Simulation summary

At the r²SCAN ΔSCF on r²SCAN+rVV10 geometries level, a C atom (in C4H9AlO; bonded to 3 H and C; one of 2 alike) of the adsorbed product of the step O-AlMe(OiPr)* + H → O-Al(OiPr)(CH2)* + H2 (earlier: AlMe2(OiPr) monomer binds at O-H and loses Me as CH4) on α-cristobalite SiO2(101) with 4.9 single silanols per nm² (coverage 0.61 per nm²) (remark: not checked against measurements; the product may have lower forms) shows a C 1s ΔBE relative to C bound to 3 H and C in gas-phase DMAI of -0.40 eV, an initial-state part of the C 1s shift (relative to C bonded to 3 H and C in gaseous AlMe2(OiPr)) of 0.29 eV and a final-state (screening) part of the C 1s shift (relative to C bonded to 3 H and C in gaseous AlMe2(OiPr)) of -0.69 eV.
According to RPBE ΔSCF on r²SCAN+rVV10 geometries, a C atom (bonded to H, 2 C and Ru, and to Ru of the surface) of intact adsorbed Ru(EtCp)2 on Ru(0001) with a quarter monolayer of atomic oxygen adsorbed at hcp hollows in a (2×2) arrangement (adsorption density 0.99 nm⁻²) (remark: not checked against measurements) has a ΔE<sub>B</sub>(C 1s) after adding the work function Φ of the adsorbate-free surface, relative to C bound to H, 2 C and Ru in gaseous (EtCp)2Ru (1.43, 1.43 and 2.18 Å from its non-H neighbors) of -0.28 eV.
According to r²SCAN ΔSCF on r²SCAN+rVV10 geometries, a C atom (in C2H6In; bonded to 3 H and In; one of 2 alike) of the adsorbed product of the step Si-H* + InMe3 → Si-InMe2* + CH4 on H–Si(100)(2×1) with one Si–H bond per dimer atom (adsorption density 0.85 nm⁻²) (remark: not checked against measurements; the product may have lower forms) has a C 1s core-level shift relative to C bonded to 3 H and In in gas-phase InMe3 of -0.94 eV, an initial-state part of the C 1s shift (relative to C bonded to 3 H and In in gaseous InMe3) of 0.50 eV and a final-state (screening) part of the C 1s shift (relative to C bonded to 3 H and In in gaseous InMe3) of -1.44 eV.
At the r²SCAN ΔSCF on r²SCAN+rVV10 geometries level, a C atom (bonded to 3 H and C; one of 4 alike) of intact adsorbed SiH3(NiPr2) on bare alpha-Al<sub>2</sub>O<sub>3</sub> (0001) (adsorption density 0.73 nm⁻²) (remark: not checked against measurements; at best metastable, as a reacted form is lower) shows a C 1s core-level shift (CLS) from the line of C with bonds to 3 H and to C in gas-phase SiH<sub>3</sub>(NiPr<sub>2</sub>) of -0.50 eV, an initial-state contribution to the C 1s core-level shift relative to C bonded to 3 H and C in gas-phase SiH<sub>3</sub>(NiPr<sub>2</sub>) of 0.41 eV and a final-state contribution to the C 1s core-level shift relative to C bonded to 3 H and C in gas-phase SiH<sub>3</sub>(NiPr<sub>2</sub>) of -0.91 eV.
At the PBEsol ΔSCF on r²SCAN+rVV10 geometries level, a C atom (in C10H24MoN3; bonded to 3 H and N; one of 2 alike) of the adsorbed product of the step O-H* + Mo(NtBu)2(NMe2)2 → O-Mo(NtBu)2(NMe2)* + HNMe2 on hydroxylated monoclinic HfO<sub>2</sub>(-111) surface (2.3 terminal OH/nm², 2.3 bridging OH/nm²) (adsorption density 0.76 nm⁻²) (remark: not checked against measurements; the product may have lower forms) shows a core-level C 1s binding-energy shift (relative to C bonded to 3 H and N in gaseous Mo(NtBu)2(NMe2)2) of -0.81 eV.
At the r²SCAN ΔSCF on r²SCAN+rVV10 geometries level, a C atom (bonded to 3 H and C; one of 3 alike) of intact adsorbed tBuCOOH on adsorbate-free Mo(110) (adsorption density 0.89 nm⁻²) (remark: not checked against measurements) shows a core-level C 1s binding-energy shift (relative to C bonded to 3 H and C in gaseous tBuCOOH, after adding the adsorbate-free surface's work function) of -1.27 eV, an initial-state part of the C 1s shift (relative to C bonded to 3 H and C in gaseous tBuCOOH, after adding the adsorbate-free surface's work function) of 0.90 eV and a final-state (screening) part of the C 1s shift (relative to C bonded to 3 H and C in gaseous tBuCOOH, after adding the adsorbate-free surface's work function) of -2.17 eV.